Simulation summary

- gas-phase reaction ZnH(NH2) → Zn + NH3: transition-state theory on PBE0-D3(BJ) (remark: not checked against measurements) decadic logarithm of k∞ in s⁻¹ at a temperature of 200 °C -15.7, decadic logarithm of k∞ in s⁻¹ at a temperature of 300 °C -10.6, decadic logarithm of k∞ in s⁻¹ at a temperature of 400 °C -7.0
- Cl_O defect in amorphous Ga2O3, averaged across sites: HISS (remark: a learned potential made the glass; not checked against measurements) (+/-) CTL below the CBM 0.41 eV
- bare tungsten(110), reaction AlMe3 → AlMe2* + Me* (AlMe3 = trimethylaluminium) at a full inhibitor layer of butanethiol (bound by BuSH → C4H9* + S* + ½ H2; 2.7 per nm²), less one molecule per cell,, slab cell with a surface area of 1.48 nm²: rev-vdW-DF2//r2SCAN+rVV10 (remark: not checked against measurements) reaction energy before product desorption, relative to the separated reactants -1.95 eV
- amorphous HfO2 surface with an OH density of 6.7 nm⁻², (cyclopentadienyl)tris(dimethylamido)hafnium adsorbed on a full inhibitor layer of ethanol (bound by EtOH + OH* → C2H5O* + H2O; 5.9 per nm²), less one molecule per cell,, surface cell area 1.19 nm², p = 10 Pa: transition-state theory on ωB97M-V//r2SCAN+rVV10 (remark: not checked against measurements; one patch of a glass that a learned potential made; with estimated vibrations) lg θ_eq for molecular adsorption at 250 °C, with no reactions considered -5.8
- fcc Ir Σ5 (001) twist grain boundary containing H, site of lowest segregation energy, one solute atom per 0.74 nm²: DFT-r2SCAN distance from the H solute to the nearest Ir atom 1.85 angstrom, Bader charge of solute H -0.11 e, H solute Voronoi volume 10.3 Å³
- MoSi2 (I4/mmm), gold hopping between interstitial positions: PBEsol on r2SCAN geometries (remark: not checked against measurements; may not be converged with the cell's size) dissolution energy of Au at the rate-limiting saddle point (reference: bulk gold) 7.20 eV
- a single Ir adatom on bare α-Al2O3(0001): r2SCAN+rVV10 shortest distance to an O atom at the transition state of the lowest-barrier hop 2.32 angstrom, perpendicular height at the transition state for the most favourable hop, referenced to the clean surface's highest atom 1.88 angstrom, atoms-in-molecules (AIM) charge at the saddle point of the minimum-barrier hop -0.14 e, abs(m_s) of the adatom from Hirshfeld partitioning, saddle point of the lowest-barrier hop 2.72 μB
- bare molybdenum(110), reaction MoCp2H2 → C10H11Mo* + H* (by C-H scission; MoCp2H2 = bis(cyclopentadienyl)dihydridomolybdenum) at a full inhibitor layer of acetylacetone (enol) (bound by Hacac → C5H7O2* + ½ H2; 3.3 per nm²), less one molecule per cell,, surface cell area 1.54 nm², p = 10 Pa: transition-state theory on rev-vdW-DF2//r2SCAN+rVV10 (remark: not checked against measurements; the top may be a constrained point on the way into the layer; with estimated vibrations) Arrhenius activation energy for reaction from the adsorbed state (250 °C) 1.76 eV, log10 k_fwd (k_fwd in s⁻¹, adsorbed reactant) at 250 °C -5.1, log10 of the backward rate constant (s⁻¹) at 250 °C 9.5, decadic logarithm of the reaction probability per incident molecule at 250 °C -16.5
- amorphous Ga-Zn mixed oxide with a molar Ga-to-Zn ratio of 5:1, Ga atom (bonded to 5 O; 3.46 Å from the defect) at an O vacancy holding two H (charge 0; as two H on metals; the missing O was bonded to 2 Ga and 2 Zn; nearest metals Zn at 1.8 Å, Ga at 2.0 Å, Ga at 2.1 Å, Zn at 2.3 Å and Ga at 3.3 Å): LAK on r2SCAN geometries (remark: such values missed their lab check; a learned potential made the glass) ⁷¹Ga quadrupole coupling C_Q (eQV_zz/h) -30.6 MHz
- wurtzite GaN, lithium–lithium defect pair (Li_Ga–Li_i), charge -1, Cs symmetry, local vibrational mode: the highest of 9 found about its light atoms: PBEsol at r2SCAN's lattice (remark: further local modes may be missing) harm. freq. 786 cm^-1
- 80° (-8 5 3 1)/(1 3 -4 -11) asymmetric GB in hcp Ru: PBEsol + Landauer transport (remark: the same calculation in r2SCAN missed its lab check) Sharvin-corrected specific resistance 0.633 fΩ m², ⟨R⟩ for electrons impinging from the (-8 5 3 1) grain 46.0 %, ⟨R⟩ for electrons impinging from the (1 3 -4 -11) grain 54.8 %, Landauer conductance divided by cross-sectional area 0.7961 ×10¹⁵ S/m²
- zircon (ZrSiO4), substitutional yttrium impurity at the zirconium site (YZr), charge-state-specific ground-state geometry: HSEsol (remark: the supercell may bias an open shell's anisotropy; not checked against measurements) slope of the defect formation energy versus biaxial strain in the (001) plane (tensile positive) for charge state 0 -140 meV/%, strain derivative of the defect formation energy for uniaxial stress along [100] (tensile strain positive), charge state 0, minimum over defect orientations -73 meV/%, dE_f/dε for uniaxial stress ∥ [100] (ε > 0 in tension, q = 0, max. over orientations) -59 meV/%
- H-terminated Si(110) except at the reaction site, reaction SiHCl(g) → SiHCl* (addition to dangling bonds; the Si atom bridges the two sites) at two bonded surface atoms (bare Si and bare Si), lateral cell area of 1.25 nm²: HSE06-D3(BJ)//r2SCAN+rVV10 with a CCSD(T) cluster correction (remark: not checked against measurements) product energy referenced to the separated reactants -2.80 eV
- an O vacancy in amorphous InGaZnO4 of low density (5.24 g/cm³), 168-atom sample no. 5: HSE06 + transition-state theory with r2SCAN prefactors (remark: a learned potential made the glass; not checked against measurements; corrected for the glass's own relaxation) log10 D (cm²/s) at 100 °C, E_F at the CBM, with trapping in charge state 0 -28.1, log10 D (cm²/s) at 200 °C, E_F at the CBM, with trapping in charge state 0 -22.1, log10 D (cm²/s) at 300 °C, E_F at the CBM, with trapping in charge state 0 -18.2, log10 D (cm²/s) at 400 °C, E_F at the CBM, with trapping in charge state 0 -15.5
- gas-phase reaction Sn(iPr)4 → Sn(iPr)3 + iPr: a collision-limit estimate on r2SCAN-D4//PBE0-D3(BJ) (remark: not checked against measurements) upper-bound log10 k(p→∞) at 200 °C, with k in s⁻¹ -3.4, upper-bound log10 k(p→∞) at 300 °C, with k in s⁻¹ 0.8, upper-bound log10 k(p→∞) at 400 °C, with k in s⁻¹ 3.7
- zinc-blende SiGe, substitutional selenium impurity at the silicon site (SeSi), ordered compound, not a random alloy, M_tot(q = +1) = 1 μB, M_tot(q = 0) = 0 μB: DFT-HSE06 (remark: such barriers missed their lab check, and real ones can be far lower) E_b (Marcus), electron capture, q = +1 0.75 eV
- OH-terminated amorphous SiO2 (4.1 OH nm⁻²), Al atom (in C2H5Al; bonded to C, and to 2 O of the surface) of the adsorbed product of the step O-H* + O-AlEt2* → (O)2AlEt* + C2H6 (earlier: AlEt3 monomer binds at O-H and loses Et as C2H6), surface concentration Γ = 0.69 nm⁻²: HSE06 ΔSCF on r2SCAN+rVV10 geometries (remark: its lab check passed, but had no case like this; one small patch, and a learned potential made the glass; the surface is metastable, as it has a lower form; its calibration, in a metal, may not carry over; the product may have lower forms) binding energy E_b of the aluminum 2p3/2 level with respect to the vacuum level of the surface without adsorbates (calibrated to one measured line) 80.58 eV
- gas-phase dissociative electron attachment e⁻ + Ca(allyl)2 → Ca(allyl)⁻ + allyl: B2GP-PLYP-D3(BJ)//ωB97X-D3(BJ) (remark: not checked against measurements) reaction threshold energy from thermochemistry at 0 K 1.71 eV
- amorphous In-Ga mixed oxide with a molar In-to-Ga ratio of 3:1, O atom (bonded to 4 In; 2.62 Å from the defect) at an O vacancy holding two H (charge 0; as two H on metals; the missing O was bonded to 3 In; nearest metals In at 1.9 Å, In at 2.1 Å, In at 2.1 Å, In at 3.7 Å and In at 3.7 Å): LAK on r2SCAN geometries (remark: such values missed their lab check; a learned potential made the glass) C_Q (e²qQ/h) of ¹⁷O -2.46 MHz
- gaseous Cu(dmap)Cl, dmap: 1-dimethylamino-2-propoxide: ωB97M-V//ωB97X-D3(BJ) ground-state spin multiplicity 2
- Si-terminated C54-TiSi2(111) surface with one Si atom at 4.4 Å depth replaced by Ag, axes chosen so that a < b < c: rev-vdW-DF2 (remark: this method missed its lab check on pure metals; the clean surface is partly reconstructed) substitution energy of Ag for Si relative to bulk Ag and bulk Si 1.91 eV
- the aqueous oxidation of the Si-Si bond of Si(OSiH3)3-SiH3 (a cluster model of silicon under its native oxide) by HO2⁻, 3 further explicit waters, etchant at 1 mol/L, multistep oxidation: B3LYP-D4/C-PCM (remark: this method missed its lab check; rough, as its top isn't a saddle) Gibbs energy change at 25 °C on going from the structure at the foot of the ωB97M-V barrier to the one at its top 35.3 kJ/mol
- Hf0.5Zr0.5O2/SiO2 gate stack on Si(001), mean line of the regular Si atoms inside the amorphous SiO2 on the channel's lower face in a stack: PBEsol ΔSCF on HSE06 geometries (remark: one small model of the interface; includes this model's interface dipole) Si 2p BE (vs. Si VBM, calibrated to one measured line) 103.19 eV
- CaSi2 (R-3m), silicon self-interstitial (Si_i), near-⟨010⟩ Si-Si split interstitial on the Si site: RPBE + dilute-defect thermodynamics with r2SCAN vibrations (remark: not checked against measurements) log₁₀ of the thermal-equilibrium defect concentration per lattice site at 400 °C at exact stoichiometry -12.4, base-10 logarithm of the equilibrium number of defects per lattice site at 400 °C in off-stoichiometric material with 0.2 at.% excess calcium -15.5, base-10 logarithm of the equilibrium number of defects per lattice site at 400 °C in off-stoichiometric material with 0.2 at.% excess silicon -10.8